(111) facet of MgO, hydroxylated to 13.1 bridging OH per nm², Cl atom (bonded to Si; accepting 2 H bonds from O; Cl-Si 2.39 Å) of intact adsorbed SiH2Cl2, adsorbate coverage of 1.09 per nm² by HSE06 ΔSCF on r2SCAN+rVV10 geometries (remark: not checked against measurements; at best metastable, as a reacted form is lower; a bond of the surface opens) => chemical shift ΔEb of the chlorine 2p3/2 binding energy relative to chlorine bonded to silicon in SiH2Cl2 vapour -5.48 eV
the reaction Al(CH3CH(CH2)CH3)(Me-amd)* → Al(CH3CH(CH2)CH3)* + Me-amd* on Al/Cu-terminated θ-CuAl2(101), Me-amd: N,N'-dimethylacetamidinate by RPBE//rev-vdW-DF2 (remark: this method puts whole depositions too far uphill) => reaction energy for separately adsorbed reactants and products 0.06 eV
single hafnium adatom on the clean (001) face of tetragonal W2N isostructural with β-Mo2N by rev-vdW-DF2 (remark: the same calculation in r2SCAN+rVV10 missed its lab check on metal adatoms; the adatom is metastable, as it's lower once it enters or rearranges the surface; the surface is metastable, as it has a lower form) => E_ads (vs. isolated atom, negative = bound) -6.075 eV
amorphous In-Zn oxide (In:Zn = 1:5), In atom (bonded to 5 O at 2.07 to 2.32 Å), defect-free, quenched sample 4 by r2SCAN with semicore states (remark: such values missed their lab check, which had only other elements; a learned potential made the glass) => ¹¹⁵In C_Q -296 MHz
baddeleyite (ZrO2), palladium dopant on a zirconium site, charge +1, spin 1/2, about C1 symmetry, nucleus: Zr with 7 O at 2.04 to 2.30 Å, 4.78 Å from the atom with the most spin by HSE06 (remark: hardly checked against measurements for such a metal; a lower, rearranged state exists; the isotropic part lacks core polarization) => ⁹¹Zr dipolar hyperfine term T (A∥ = a_iso + 2T) -0.55 MHz
wurtzite AlN [P63mc], Y on Al's site next to interstitial H, charge +1 by r2SCAN => mean net Bader charge of 2 nitrogen atoms located 3.2 Å from the center of the defect (algebraically higher of 2 site types there) -2.26 e, average net Bader charge of 2 nitrogen atoms at a distance of 3.3 Å from the defect centre -2.39 e, average net Bader charge of 3 aluminum atoms at a distance of 3.8 Å from the defect centre 2.40 e
amorphous InGaZnO_x (In/Ga/Zn molar ratio 1/2/1), O atom (bonded to 1 In, 1 Ga and 1 Zn; 3.26 Å from the defect) at interstitial H (charge -1; as H on metal; nearest metals Zn at 1.6 Å, Zn at 1.8 Å, Zn at 2.9 Å, In at 3.3 Å and Ga at 3.5 Å) by HSE06 on r2SCAN geometries (remark: such values missed their lab check; a learned potential made the glass; usually not the lowest form at this charge; includes a lasting rearrangement of the glass) => ¹⁷O NMR quadrupolar coupling parameter C_Q 4.38 MHz
CH3CH(CH3)OH adsorbed on Ru(0001) precovered with 2.9 tmm per nm², 1.02 nm² cell, tmm: trimethylenemethane by optB88-vdW//rev-vdW-DF2 (remark: the same calculation in rev-vdW-DF2 missed its lab check on clean surfaces) => adsorption energy E_ads (negative = bound) -0.46 eV
C-type Y2O3, zirconium dopant on an yttrium site paired with a silicon dopant on an yttrium site, most stable configuration of each charge state by r2SCAN (remark: not checked against measurements) => relaxation volume of the defect with charge -1, electron chemical potential at the VBM -0.5 Å³, Ω_rel for q = -1 with EF at the conduction-band minimum -4.8 Å³
α-cristobalite SiO2(101) with 4.9 single silanols per nm², reaction O-H* + SbBr3 → O-SbBr2* + HBr (first ligand exchange), 1.63 nm² cell by transition-state theory on ωB97M-V//r2SCAN+rVV10 with a CCSD(T) cluster correction (remark: r2SCAN+rVV10 missed its lab check on barriers; a higher saddle may lie on the way; the products lie above the transition state) => log rate (base 10, s⁻¹ per free site) with the gas at 1 Torr as the initial state, at 100 °C -1.4, log rate (base 10, s⁻¹ per free site) with the gas at 1 Torr as the initial state, at 200 °C -1.1, log rate (base 10, s⁻¹ per free site) with the gas at 1 Torr as the initial state, at 300 °C -0.9, log rate (base 10, s⁻¹ per free site) with the gas at 1 Torr as the initial state, at 400 °C -0.7, log10 k_ads→TS (k in s⁻¹) at 100 °C 2.1, log10 k_ads→TS (k in s⁻¹) at 200 °C 4.2
amorphous In-Ga-Zn oxide (In:Ga:Zn = 1:4:1), Ga atom (bonded to 5 O; 3.32 Å from the defect) at an O vacancy (charge +2; the missing O was bonded to 1 In, 2 Ga and 1 Zn; nearest metals In at 2.4 Å, Ga at 2.5 Å, Zn at 2.7 Å, Ga at 2.8 Å and Zn at 3.2 Å) by LAK on r2SCAN geometries (remark: such values missed their lab check; a learned potential made the glass; includes a lasting rearrangement of the glass) => C_Q(⁷¹Ga) -13.2 MHz
Bi diffusion along the Σ5 (310)[001] symmetric tilt grain boundary in fcc Rh by PBEsol (remark: the same calculation in r2SCAN missed its lab check) => Em of the substitutional Bi–Rh vacancy pair along [001] 1.82 eV, Em of the substitutional Bi–Rh vacancy pair along [1-30] 1.95 eV
β-Si3N4(0001) with 6.0 NH2 and 6.0 NH per nm², etch step (*N)2(*NH)Si(NH2) + HF(g) → (*N)(*NH)SiF(NH2) + *NH (HF breaking the Si-N back bond (to *N)), 1.50 nm² cell by RPBE//r2SCAN+rVV10 (remark: not checked against measurements) => reaction energy relative to the separated reactants 0.28 eV, E_rxn at the lowest-energy site found, separated reactants → product 0.04 eV
MgZn3Se4 [#215], interstitial arsenic, chemically ordered alloy, elemental reservoirs (Δμi = 0 for all species) by rev-vdW-DF2 with HSE06 band edges (remark: a lower state may be missing; not checked against measurements) => energy of defect formation with the Fermi level at the gap centre 2.76 eV, thermodynamically stable charge state at EF = E_VBM + Eg/2 1 e
solute Mn at the Σ11 (113) [1-10] symmetric tilt boundary of a bcc Mo bicrystal, occupying Mo lattice sites, 1.01 solutes per nm² by LDA (remark: the functionals differ on the solute's moment) => magnetic moment of the Mn solute 0.00 μB
amorphous InGaZnO_x (In/Ga/Zn molar ratio 1/3/6), Zn atom (neighbours O at 1.86, 1.95, 1.96 and 2.25 Å; nearest metal Ga at 2.75 Å), defect-free, melt-quenched sample 8 by r2SCAN (remark: not checked against measurements; a learned potential made the glass) => Zn 1s binding energy shift in the initial-state approximation, relative to the Zn mean in the pristine film -0.22 eV
metal-ferroelectric-metal stack of (001)-oriented Pca2_1 Hf0.5Zr0.5O2 and Ni(001) electrodes at zero bias, 4 cation layers thick, ordered alloy, fcc Ni strained to match the film, abrupt interfaces, single domain, polarization relative to cubic fluorite by r2SCAN+rVV10 (remark: not checked against measurements) => average out-of-plane polar cation–anion displacement in the bulk 0.29 Å
amorphous ternary oxide containing gallium and zinc in a mole ratio of 1 to 5, O atom (neighbours Ga at 1.91 Å (which has 3 O), Zn at 1.92 Å (3 O), Zn at 2.04 Å (4 O), Zn at 2.33 Å (5 O); 3.12 Å from the defect) at an O vacancy holding one H (charge 0; as H on metal; the missing O was bonded to 1 Ga and 2 Zn; nearest metals Ga at 1.8 Å, Zn at 1.9 Å, Zn at 1.9 Å, Zn at 3.2 Å and Zn at 3.3 Å) by r2SCAN (remark: not checked against measurements; a learned potential made the glass; it may ionize in a larger cell; this form is never the stable one in HSE06) => ¹⁷O a_iso -93.0 MHz, smallest-magnitude principal component of the oxygen-17 hyperfine interaction -82.0 MHz, intermediate-magnitude ¹⁷O A-tensor principal component -82.0 MHz, largest-magnitude principal value of the ¹⁷O hyperfine tensor -117 MHz
hydroxylated monoclinic HfO2(-111), with 2.3 terminal OH, 2.3 bridging OH and 2.3 H2O per nm², N atom (in C9H17N2Zr; bonded to 2 C and Zr; N-C 1.44 Å, N-Zr 2.08 Å) of the adsorbed product of the step O-H* + ZrCp(NMe2)3 → O-Zr(C5H5)(NMe2)2* + HNMe2, coverage 0.76 per nm² by PBEsol ΔSCF on r2SCAN+rVV10 geometries (remark: its lab check passed, but had no case like this; the product may have lower forms) => N 1s BE (vs. E_vac of the adsorbate-free surface, one-point calibration to experiment) 402.48 eV
reaction Ni(CH2CHCH2)2* → Ni(CH2CHCH2)* + CH2CHCH2* on Ni-terminated δ-Ni2Si(100) (axes b < a < c) precovered with 13.4 Si per nm², 1.05 nm² surface supercell by rev-vdW-DF2 (remark: the surface itself rearranges) => Ni–C distance in the transition state, breaking bond 2.87 Å, ν_imag of the transition state (magnitude, slab frozen) 24 cm-1, net Bader charge on the adsorbate in the activated complex -1.35 e, zero-point vibrational energy correction to the forward reaction barrier -0.02 eV
TaSi2 [#180], migration of the sulfur interstitial, stable configuration: substitutional S on the Si sublattice plus the ejected Si atom by r2SCAN (remark: not checked against measurements; reaching this path from the most stable site may cost more) => migration energy Em along [001] excluding zero-point energy 0.75 eV, Em along [001] (with ZPE) 0.73 eV
4H-SiC, germanium dopant on a silicon site paired with an aluminum dopant on a silicon site, 4H polytype, charge 0, spin 1/2, on the hexagonal site of Si and the hexagonal site of Si, about C1 symmetry, nucleus: Ge with 4 C at 1.95 to 1.98 Å, part of the defect, 4.84 Å from the atom with the most spin by DD-PBE0 on HSE06 geometries (remark: probably depends on the cell's size) => e²qQ/h of ⁷³Ge -13.5 MHz, Voronoi atomic spin population ρ 0.008 electrons
amorphous Ga2O3, O atom (neighbours Ga at 1.84 Å (which has 4 O), Ga at 1.96 Å (4 O), Ga at 2.08 Å (6 O); 2.44 Å from the defect) at interstitial H (charge -1; as H on metal; nearest metals Ga at 1.6 Å, Ga at 1.9 Å, Ga at 2.9 Å, Ga at 3.0 Å and Ga at 3.4 Å) by LAK ΔSCF on r2SCAN geometries (remark: not checked against measurements; a learned potential made the glass; usually not the lowest form at this charge; includes a lasting rearrangement of the glass; without the cell's charged background, about 0.2 eV higher per unit of positive charge) => O 1s binding energy relative to the average for oxygen in the defect-free film -0.87 eV
hexagonal BN, nitrogen antisite on the boron site paired with a carbon dopant on a boron site, at the measured lattice, charge -1, atom: N with 1 C at 1.28 Å and 1 B at 1.44 Å, 1.3 Å from the defect by r2SCAN ΔSCF (remark: such values missed their lab check) => ΔEB(N 1s) relative to the perfect crystal -2.25 eV, N 1s initial-state CLS vs. defect-free bulk -1.90 eV, final-state relaxation contribution to the N 1s BE shift from the perfect-lattice value -0.35 eV